DFT results

We ran DFT (PBEsol) on GeSi5 (P3m1, trigonal) and found that its mean atomic volume is 20.4 Å³ per atom.
When Tl2AsPF8 (C2, monoclinic) is calculated with HSE06 hybrid DFT (remark: doubtful: it includes the strain energy of another functional's geometry), the enthalpy of mixing ΔH_mix from the C2 end members TlAsF4 and TlPF4 is 4.188 meV atom⁻¹.
We ran PET-OMat-S (machine-learned potential) on B2NP (P-4m2, tetragonal) ((110) biaxial strain, ε = -3%) (remark: without LO-TO splitting) and found that its ω_max(Γ) is 999 cm-1.
When Ba4AsBr2Cl3 (Imm2) is calculated with AM05, the mean atomic volume is 37.8 Å³ per atom.
We ran PET-OMat-S (machine-learned potential) on Y3Fe2Mg (P4/mmm) and found that its formation enthalpy is 0.07 eV per atom.
When In2AgZn (Pm, monoclinic) (keeping the Au2AgZn lattice) is calculated with r2SCAN meta-GGA, the electronic density of states near the Fermi level (within about 0.2 eV) is 0.315 states/eV per atom, the mean Fermi velocity ⟨vF⟩ is 11.38 10⁵ m/s, the ħω_p (directional average) is 9.839 eV and the mean ρ0 × λ over crystal directions is 7.287 10⁻¹⁶ Ω m².
When Be2SnGeP4 (I-4, tetragonal) (keeping the Be2SnSiP4 lattice) is calculated with r2SCAN meta-GGA, the nearest-neighbor distance averaged over all atoms is 2.221 Å and the average of the 4 shortest interatomic distances from the Ge site is 2.330 Å.
When Zr4S2TeSe5 (P1, triclinic) is calculated with HSE06+D3(BJ), the calculated energy band gap is 0.71 eV.